DFT results

Calculations on ZrTiNb4N6 in C2 (under an applied pressure of 3 GPa) with r2SCAN meta-GGA yield an average volume per atom of 10.7 Å³ per atom.
With PET-MAD-S 1.6 (machine-learned potential), we obtain for BeZnO2 in P3m1 (-0.75% (0001) biaxial strain) an average volume per atom of 9.1 Å³ per atom.